* rhombohedral Au1 Mg1 Y4 Zn2 [R-3m], neutral Mg vacancy, relative to the pure elements, supercell of 32 atoms: vdW-DF2 (remark: doubtful: it includes the strain energy of another functional's geometry) formation enthalpy 0.7 eV
* hexagonal C1 Ga1 Nb1 Ti1 [P-6m2], neutral Ga vacancy (next to 6 Ga and 6 Ti), relative to the pure elements, supercell of 32 atoms: r2SCAN formation enthalpy 2.8 eV
* K4W2OCl10 [I4/mmm], neutral K vacancy (10-fold site), 34-atom cell, from the pure elements: r²SCAN+SOC (remark: doubtful: it includes the strain energy of another functional's geometry) formation enthalpy 2.8 eV
* tetragonal Ge1 Ni5 Si1 [P4/mmm], neutral Si antisite on the Ge site, relative to the pure elements, supercell of 28 atoms: HSE06 (remark: doubtful: it includes the strain energy of another functional's geometry) formation enthalpy -0.5 eV
* orthorhombic Ge1 O4 Ti1 [Cmmm], neutral H interstitial, relative to the pure elements, supercell of 24 atoms: PET-OMat-S (machine-learned potential) formation enthalpy 0.2 eV
* trigonal As1 Rh1 Zr1 [P31m], neutral As vacancy (next to 3 Rh and 6 Zr), relative to the pure elements, supercell of 27 atoms: PET-OMAD-S (machine-learned potential) formation enthalpy 3.5 eV
* rhombohedral C3 O1 Sc8 [R-3m], neutral O vacancy, relative to the pure elements, supercell of 48 atoms: SOGGA (remark: doubtful: it includes the strain energy of another functional's geometry) formation enthalpy 6.6 eV
* rhombohedral B2 C1 La1 [R-3m], neutral La vacancy (3-fold site), relative to the pure elements, supercell of 48 atoms: HSE06 (remark: doubtful: it includes the strain energy of another functional's geometry) formation enthalpy 5.4 eV
* Ba2Mg4In3Ga [P-4m2], neutral Mg vacancy (site 2 of 3), 30-atom cell, from the pure elements: HSE06 (remark: doubtful: it includes the strain energy of another functional's geometry) formation enthalpy 1.1 eV
* tetragonal Al2 C1 Mn2 Y1 [P4/mmm], neutral Mn antisite on the Al site, relative to the pure elements, supercell of 24 atoms: AM05 (remark: doubtful: it includes the strain energy of another functional's geometry) formation enthalpy 1.6 eV
* orthorhombic Pt2 Rh1 Zn1 [Cmmm], neutral Pt vacancy, relative to the pure elements, supercell of 32 atoms: r²SCAN+SOC (remark: doubtful: it includes the strain energy of another functional's geometry) formation enthalpy 1.9 eV
* monoclinic Mo4 S4 Se3 Te1 [Cm], neutral Te self-interstitial, relative to the pure elements, supercell of 24 atoms: LDA (remark: doubtful: it includes the strain energy of another functional's geometry) formation enthalpy 2.2 eV
* triclinic Ge3 Sn4 [P1], neutral Ge vacancy (site 1 of 6), Sn-rich environment, 28 atoms per supercell: PET-OMat-S (machine-learned potential) (remark: doubtful: a label or description may not fit the structure that was computed) formation enthalpy 1.1 eV
* monoclinic Ga2 O7 Si2 [C2/m], neutral Si antisite on the Ga site, relative to the pure elements, supercell of 33 atoms: PBEsol formation enthalpy 0.1 eV
* Si2GeSn [I212121], neutral Si-on-Sn antisite, 32-atom cell, from the pure elements: LDA (remark: doubtful: it includes the strain energy of another functional's geometry) formation enthalpy 0.0 eV
* monoclinic Ag2 Ba2 Ca1 S4 [C2/m], neutral Ca vacancy, relative to the pure elements, supercell of 36 atoms: MS1 (remark: doubtful: it includes the strain energy of another functional's geometry) formation enthalpy 6.2 eV